- Ag2ZnSiTe4 (I-4), Al on Si's site, in the growth that favours it most: r2SCAN+rVV10 with HSE06 band edges formation energy with Fermi level in mid gap -0.01 eV
- ordered Ga0.75Al0.25N (Cm), magnesium dopant on a gallium site, Wyckoff position 2a at (0.25, 0, 0.58), chemical potentials most favourable to the defect: r2SCAN with HSE06 band edges (remark: further charges may be stable) formation energy with Fermi level in mid gap 0.73 eV
- C40 CrSi2 (P6222), arsenic dopant on a silicon site, at the defect's most favorable μ limit: r2SCAN with HSE06 band edges formation energy with Fermi level in mid gap 1.79 eV
- clinopyroxene CaZnGe2O6, missing calcium atom, at the defect's most favorable μ limit: r2SCAN with HSE06 band edges (remark: further charges may be stable) formation energy with Fermi level in mid gap 2.38 eV